First-principles data

Within ωB97X-D3(BJ), gaseous CoMe(CO)4⁻ (doublet, rearranged, anion of: tetracarbonyl(methyl)cobalt) is found to have a Hirshfeld charge on the Co atom of -0.10 e and a Hirshfeld spin population on the Co atom of 0.68. gaseous CoS⁻ (quintet, anion of: cobalt monosulfide) was studied in ωB97X-D3(BJ) (remark: a ground state's spin is unsure), where its Hirshfeld charge on the Co atom equals -0.32 e, its Hirshfeld charge on the S atom equals -0.68 e, its Hirshfeld spin population on the Co atom equals 3.47 and its Hirshfeld spin population on the S atom equals 0.53. Within ωB97X-D3(BJ), gaseous CoCp(N2)⁺ (quartet, cation of: (cyclopentadienyl)(dinitrogen)cobalt) is found to have a Hirshfeld charge on the Co atom of 0.50 e, a Hirshfeld charge on the cyclopentadienyl ligand of 0.27 e, a Hirshfeld charge on the dinitrogen ligand of 0.23 e, a Hirshfeld spin population on the Co atom of 2.52, a Hirshfeld spin population on the cyclopentadienyl ligand of 0.44 and a Hirshfeld spin population on the dinitrogen ligand of 0.04. gaseous Co(allyl)(CO)2⁺ (doublet, cation of: (allyl)dicarbonylcobalt) was studied in ωB97X-D3(BJ), where its Hirshfeld charge on the Co atom equals 0.26 e, its Hirshfeld charge on the allyl ligand equals 0.34 e, its Hirshfeld charge on each carbonyl ligand equals 0.20 e, its Hirshfeld spin population on the Co atom equals 1.16, its Hirshfeld spin population on the allyl ligand equals -0.13 and its Hirshfeld spin population on each carbonyl ligand equals -0.01. gaseous Co(OMe)2⁺ (quintet, cation of: dimethoxocobalt) was studied in ωB97X-D3(BJ), where its Hirshfeld charge on the Co atom equals 0.86 e, its Hirshfeld charge on each methoxo ligand equals 0.07 e, its Hirshfeld spin population on the Co atom equals 2.93 and its Hirshfeld spin population on each methoxo ligand equals 0.53. Within ωB97X-D3(BJ), gaseous Co(CO)(NO)(OH2) (name: aqua(carbonyl)(nitrosyl)cobalt) is found to have a Hirshfeld charge on the Co atom of 0.09 e, a Hirshfeld charge on the carbonyl ligand of -0.08 e, a Hirshfeld charge on the nitrosyl ligand of -0.25 e and a Hirshfeld charge on the aqua ligand of 0.24 e. gaseous CoI2⁻ (triplet, anion of: cobalt diiodide) was studied in ωB97X-D3(BJ), where its Hirshfeld charge on the Co atom equals -0.11 e, its Hirshfeld charge on each I atom equals -0.45 e, its Hirshfeld spin population on the Co atom equals 1.94 and its Hirshfeld spin population on each I atom equals 0.03. gaseous CoCl2Br (name: bromodichlorocobalt) was studied in ωB97X-D3(BJ), where its Hirshfeld charge on the Co atom equals 0.38 e, its Hirshfeld charge on each Cl atom equals -0.14 e, its Hirshfeld charge on the Br atom equals -0.10 e, its Hirshfeld spin population on the Co atom equals 2.89, its Hirshfeld spin population on each Cl atom equals 0.36 and its Hirshfeld spin population on the Br atom equals 0.40.